First-principles data

| Formula | Space group | System | Method | Remark | Result |
|---|---|---|---|---|---|
| Sn$_{2}$ScKO$_{6}$ | Pmm2, orthorhombic | (010) biaxial strain, ε = -0.75% | GGA-PBE | doubtful | hole effective mass (harmonic mean over directions) 3.008 m_e |
| PdSe | Fm$\bar{3}$m, cubic | - | PET-OMAD-S (machine-learned potential) | - | shear modulus (VRH average) 25.16 GPa; Young's modulus E in the Hill approximation 70.52 GPa; second-order elastic constant C$_{11}$ 245.4 GPa; second-order elastic constant C$_{12}$ 56.01 GPa; second-order elastic constant C$_{44}$ 5.65 GPa; Poisson's ratio (Hill) 0.401 |
| ZnCoO$_{2}$ | Cm, monoclinic | (001) biaxial strain, ε$_{∥}$ = -2.25%, ε$_{⊥}$ = 0 | GGA-PBEsol | - | N(E) within ~0.4 eV of E$_{F}$ 0.363 states/eV per atom; largest atomic spin magnetic moment 2.209 μ_B; energy relative to the unstrained structure 12.64 meV/atom; ⟨σ$_{∥}$⟩ (tension positive) -7.851 GPa |
| Cd$_{4}$Mg$_{2}$Se$_{3}$Te$_{3}$ | P3m1, trigonal | - | MACE-MPA-0+D3(BJ) (machine-learned potential) | - | formation energy -0.63 eV atom⁻¹ |